Calculated properties

Within r2SCAN, Au2Ti8C3N3 [P-3m1, trigonal] is found to have an interband imaginary permittivity ε″ at 3 eV of 12 and an interband imaginary permittivity ε″ at 5 eV of 9.1. Zr2Se [Pnnm] was studied in r2SCAN, where its ρ × λ (worst axis) equals 48.6 ×10⁻¹⁶ Ω m². TcAgTlBr6 [P312, trigonal] was studied in r2SCAN+rVV10, where its largest sphere-integrated spin magnetic moment equals 2.14 μ_B. Within r2SCAN, NiYCaS3 [Cmcm, orthorhombic] is found to have an electric field gradient Vzz at Ca of -1.79 ×10²¹ V/m², a calcium electric field gradient (EFG) asymmetry parameter of 0.87, a Ca quadrupolar coupling constant CQ (absolute value) of 1.77 MHz, a highest ν_NQR(Ca) of 0.348 MHz, an electric field gradient Vzz at Y of 2.48 ×10²¹ V/m² and an yttrium electric field gradient (EFG) asymmetry parameter of 0.31. Within r2SCAN, La6PtN4 [Cmcm] is found to have a 2p orbital population per N atom (occupied states) of 3.9 and an EF-referenced center of mass of the occupied N 2p partial DOS of -2.66 eV. Zr5Co2Ir [I4/mcm] was studied in r2SCAN, where its CIELAB lightness equals 80, its a* coordinate in CIELAB color space equals 1, its CIELAB b* equals 3 and its chroma in the CIE L*a*b* colour space equals 3. Within r2SCAN, ZnCu14Pd [Amm2, orthorhombic] is found to have a 4d orbital population per Pd atom (occupied states) of 9.5, an EF-referenced center of mass of the occupied Pd 4d partial DOS of -3.41 eV, a 3d orbital population per Cu atom (occupied states) of 9.8, an EF-referenced center of mass of the occupied Cu 3d partial DOS of -2.93 eV, a 3d orbital population per Zn atom (occupied states) of 10 and an EF-referenced center of mass of the occupied Zn 3d partial DOS of -7.63 eV. Within r2SCAN+U shifted to the HSE06 gap, WFeLiO4Cl [P2_1/m, monoclinic] is found to have a n(0) of 1.88, an ε_inf of 3.54, a refractive index at a wavelength of 589 nm of 1.93, a static electronic birefringence of 0.042, a 589 nm birefringence of 0.051 and an Abbe number Vd of 27. Pt2Ca2O7 [Fd-3m, cubic] was studied in r2SCAN, where its DOS at EF with SOC equals 0.52 per eV per atom and its cohesive energy with SOC equals 4.74 eV atom⁻¹. NpCrOSe2 [C2/m, monoclinic] was studied in r2SCAN, where its shortest Cr–O bond length equals 2.01 Å, its shortest Np–O bond length equals 2.35 Å and its shortest Cr–Se bond length equals 2.54 Å. Within r2SCAN+rVV10, OsCs2Br2Cl4 [I4/mmm, tetragonal] is found to have an energy above the convex hull of 1 meV per atom, a cohesive energy (E_coh) of 3.46 eV atom⁻¹, a crystal density of 4.61 g/cm3 and a SOC-corrected formation energy of -1.425 eV atom⁻¹. silver(I) fluoride [P6_3/mmc, hexagonal] was studied in r2SCAN+SOC, where its VB spin splitting equals 0.00 meV, its spin-splitting coefficient αVB equals 0.00 eV Å, its energy separation of the spin-split conduction bands equals 0.00 meV and its conduction band spin splitting parameter αc equals 0.00 eV Å. Within r2SCAN+rVV10, Ag2SbTe2Se [Cmc21] is found to have a DOS at EF with SOC of 0.56 per eV per atom. Mg4NiSb [Immm] was studied in r2SCAN, where its spectral reflectance R(λ) at 450 nm equals 59 %, its spectral reflectance R(λ) at 550 nm equals 60 %, its spectral reflectance R(λ) at 633 nm equals 61 % and its spectral reflectance R(λ) at 650 nm equals 61 %. Within r2SCAN, PdRhIrS4 [Imma] is found to have a shear modulus of 21.6 GPa, a Young's modulus E of 61.4 GPa, a Poisson coefficient of 0.42, a crystal density of 7.20 g/cm3, a bulk modulus of 126 GPa and an AU of 2.7. Within r2SCAN, Si3C [P-4m2, tetragonal] is found to have an interband imaginary permittivity ε″ at 3 eV of 2.4 and an interband imaginary permittivity ε″ at 5 eV of 23. Mn3SrP2 [C2/m, monoclinic] was studied in r2SCAN, where its elastic tensor component C46 equals 6.9 GPa. Li4CuAl3O8 [R-3m] was studied in r2SCAN shifted to the HSE06 gap, where its no(589 nm) equals 2.15 and its refractive index nc at 589 nm equals 1.86. UCrRa2O6 [Fm-3m, cubic] was studied in r2SCAN+U, where its DOS effective mass md* of the conduction band equals 5.4 mₑ, its Nc at 300 K equals 3.2e+20 per cm³, its energy of the next same-spin conduction band above the lowest conduction band equals 0.00 eV, its separation between the spin-up and spin-down conduction band minima equals 0.16 eV, its valence band DOS mass equals 29 mₑ and its effective valence band density of states (300 K) equals 3.9e+21 per cm³. Within r2SCAN, AlNi8Ge2 [Immm, orthorhombic] is found to have a 4p orbital population per Ge atom (occupied states) of 3.2 and an EF-referenced center of mass of the occupied Ge 4p partial DOS of -4.57 eV. Within r2SCAN, copper germanide [Pm-3m, cubic] is found to have an intraband plasma frequency of 8.53 eV, a vF,rms of 10.8 ×10⁵ m/s and a ρ·λ of 7.37 ×10⁻¹⁶ Ω m². OsOF3 [P212121] was studied in r2SCAN, where its shortest Os–O bond length equals 1.81 Å and its shortest Os–F bond length equals 1.86 Å. Rh6Ir2Cu [C2/m] was studied in r2SCAN, where its ρ × λ (worst axis) equals 8.84 ×10⁻¹⁶ Ω m². BaAgInBi2 [I-4m2] was studied in r2SCAN+rVV10, where its CIELAB lightness equals 77, its a* coordinate in CIELAB color space equals -2, its CIELAB b* equals -2 and its chroma in the CIE L*a*b* colour space equals 3. CaMgCu2Si2 [P-3m1] was studied in r2SCAN, where its intraband plasma frequency equals 4.81 eV, its vF,rms equals 6.88 ×10⁵ m/s, its ρ·λ equals 15.2 ×10⁻¹⁶ Ω m², its minimum plasma energy ħω_p equals 4.33 eV, its ωp,max equals 5.04 eV and its ρ0λ along the best axis equals 14.2 ×10⁻¹⁶ Ω m². Within r2SCAN, Co10ScLa [Pmmm, orthorhombic] is found to have an avg. Bader charge (La) of 1.43 e, an avg. Bader charge (Sc) of 1.60 e and an avg. Bader charge (Co) of -0.30 e. C8H8BiCl3N4 [P-1, triclinic] was studied in r2SCAN+rVV10, where its hole mass along an axis tilted 13° from [10−1] equals 1.1 mₑ, its hole mass along an axis tilted 24° from [1−11] equals 3.2 mₑ and its hole mass along an axis tilted 10° from [111] equals 7.9 mₑ. MgBi2Ra3O9 [P-3m1, trigonal] was studied in r2SCAN, where its Mg quadrupolar coupling constant CQ (absolute value) equals 0.270 MHz and its highest ν_NQR(Mg) equals 0.081 MHz. ZnCuPt3 [C2/c, monoclinic] was studied in r2SCAN, where its CIELAB lightness equals 83, its a* coordinate in CIELAB color space equals 0.00, its CIELAB b* equals 3 and its chroma in the CIE L*a*b* colour space equals 3. Within r2SCAN+rVV10, PuTlLi2Cl8 [Cmmm, orthorhombic] is found to have a formation energy per atom of -1.80 eV atom⁻¹. Within r2SCAN+rVV10, PuFr5O6 [C2/m, monoclinic] is found to have a formation energy per atom of -2.04 eV atom⁻¹. SbNS2F6 [C2/m] was studied in r2SCAN+rVV10, where its N quadrupolar coupling constant CQ (absolute value) equals 0.300 MHz, its highest ν_NQR(N) equals 0.235 MHz, its electric field gradient Vzz at S equals 15.4 ×10²¹ V/m², its sulfur electric field gradient (EFG) asymmetry parameter equals 0.00, its S quadrupolar coupling constant CQ (absolute value) equals 25.9 MHz and its highest ν_NQR(S) equals 12.9 MHz.